compound; symmetry; system; theory; remark; result
N on O's site near the interface of amorphous HfO2 on amorphous In3GaZn2O8; -; 2.6 Å into the amorphous In3GaZn2O8 from interface 1; DFT (r2SCAN); "one site in one model; shallow levels aren't counted; includes a wider rearrangement of the stack; a more oxidized form may be more stable; its depth differs with its charge"; "stable defect charge at EF − EV = 0, with EV that of a-In₃GaZn₂O₈ 5 e; equilibrium defect charge in the n-type limit, EF = EC of amorphous In₃GaZn₂O₈ -1 e"
HF attack on a GaF₂(H₂O)-NHGa(OH)₂(H₂O) cluster representing GaN with Ga–N bond rupture in aqueous medium; -; 3 further explicit waters, etchant at 1 mol/L, a path on which the metal first binds the new group; LC-ωPBE-D3(BJ)/SMD//B3LYP-D4; "this method missed its lab check; includes the metal's uptake of water; the metal may hold too few waters; forms with a further bridge, which can be much lower, were left out"; "Gibbs free energy of the reactant complex relative to the separated reactants at 25 °C -10.6 kJ/mol; Gibbs free energy of the first transition state (Ga-F bond formation and H transfer) relative to the separated reactants at 25 °C 5.9 kJ/mol; G(intermediate) − G(separated reactants) at 25 °C (bond intact, new non-aqua ligand on the metal) -19.2 kJ/mol; relative Gibbs energy of TS2 (Ga-N cleavage and H transfer, 25 °C, separated reactants = 0) 48.9 kJ/mol; G(product complex) − G(separated reactants) at 25 °C -43.0 kJ/mol"
V at an Ni site in a-Ni₅₀Ta₅₀; -; mean over sites; RPBE on r2SCAN geometries; "not checked against measurements; a learned potential made the glass; only 2 sites gave a value"; E_f of the substitutional defect relative to bulk V and bulk Ni 0.66 eV
4H-silicon carbide; -; Be–Ti defect pair (Be_Si–Ti_Si), 4H polytype, charge 0, spin 1, on the hexagonal site of Si and the quasi-cubic site of Si, about Cs symmetry, nucleus: C with 1 Be at 1.79 Å, 2 Si at 1.85 Å and 1 Ti at 2.01 Å, 3.03 Å from the atom with the most spin; r2SCAN on HSE06 geometries; -; local spin population from Voronoi analysis 0.266 electrons
amorphous oxide with a metal composition of In:Ga:Zn = 4:1:1; -; "O atom (bonded to 2 In and 2 Ga; 2.77 Å from the defect) at an O vacancy with one H 2.6 Å away (charge -1; as H on metal; the missing O was bonded to 3 In and 1 Zn; the metals nearest to the vacant site are Ga at 1.7 Å, In at 1.7 Å, In at 2.5 Å, In at 2.9 Å and Zn at 3.2 Å)"; DFT (r2SCAN); "such values missed their lab check; a learned potential made the glass; metals trap two of the electrons, and in HSE06 such forms are almost never as stable as charge +1"; "C_Q(¹⁷O) 2.78 MHz; asymmetry ηQ of the quadrupole coupling tensor 0.55"
cubic AlOs; #221; disorder due to antisite defects, long-range order parameter 0.00, where 1 is ordered and 0 random, begun with parallel moments; DFT (PBEsol); "the lattice partly rebuilt itself on relaxing; a cell changed shape, which a film might not allow; relaxed without spin"; "calculated density 12.7 g/cm3; relative volume difference from the pristine crystal with the same number of sites (uncertain by 0.5 percentage points or more) 5.6 %"
fluorite calcium fluoride; -; La–vacancy defect pair (La_Ca–V_Ca), in its lowest form at each charge; DFT (r2SCAN); not checked against measurements; "lowest principal value of the elastic dipole tensor for q = -1, EF = E_VBM (positive = expansive) 10.1 eV; intermediate principal value of the elastic dipole tensor (positive = expansive) for charge state -1, Fermi level at the VBM 11.3 eV; P_max(q = -1, EF = E_VBM), largest eigenvalue of the elastic dipole tensor (positive = expansion) 12.4 eV"
CH₃C(CH₂)OH* on Al/Ru-terminated RuAl(110); -; -; detailed balance with unit sticking on optB88-vdW//rev-vdW-DF2; the same calculation in rev-vdW-DF2 missed its lab check on binding energies; "base-10 logarithm of the desorption rate constant in s⁻¹ at 200 °C 4.3; base-10 logarithm of the desorption rate constant in s⁻¹ at 300 °C 6.7; base-10 logarithm of the desorption rate constant in s⁻¹ at 400 °C 8.3"
t-HfO₂:Lu (P42/nmc) with 6.25% Lu on the cation sublattice and 1.56% charge-compensating V_O on the O sublattice; -; clamped to the polar phase's (001) plane at -2% biaxial strain, in its own lowest orientation, one quasi-random Hf30Lu2O63 cell; HSE06 on r2SCAN+rVV10 geometries; not checked against measurements; "highest occupied level relative to that of the polar Pca2_1 film, aligned at the anions -0.03 eV; CBM relative to the polar Pca21 film's CBM, anion-aligned 0.98 eV"
amorphous oxide with a metal composition of In:Ga:Zn = 1:4:1; -; "O atom (bonded to 1 Ga and 2 Zn; 3.63 Å from the defect) at an O vacancy holding two H (charge 0; as two H on metals; the missing O was bonded to 1 In, 1 Ga and 1 Zn; nearest metals Zn at 2.1 Å, Ga at 2.2 Å, In at 2.6 Å, Ga at 2.8 Å and Zn at 3.1 Å)"; HSE06 on r2SCAN geometries; "such values missed their lab check; a learned potential made the glass"; C_Q(¹⁷O) -3.53 MHz
Ti(OH)₃–OTi(OH)₃ + H2O (aqueous Ti–O cleavage, TiO₂ cluster model); -; no further explicit waters, etchant at 1 mol/L, hydrolysis; LC-ωPBE-D3(BJ)/SMD//B3LYP-D4; "this method missed its lab check; the metal has fewer neighbors than in many solids, so may react far more easily than its film; the metal may hold too few waters; ωB97M-V's barriers on metals are below measured ones; forms with a further bridge, which can be much lower, were left out"; "largest free energy barrier at 25 °C measured from the reactants or any preceding minimum 48.7 kJ/mol; log10 of the Eyring rate constant per bond (s⁻¹) in pure water at 25 °C 4.3"
one adsorbed Ag atom on a (111)-oriented Ir substrate compressed by 3% along both in-plane directions; -; -; transition-state theory on PBEsol with r2SCAN+rVV10's prefactor; not checked against measurements; "per-path rate constant for hopping in the lowest-barrier direction at 25 °C 2.6e+10 s⁻¹; per-path rate constant for hopping in the lowest-barrier direction at 100 °C 5.7e+10 s⁻¹"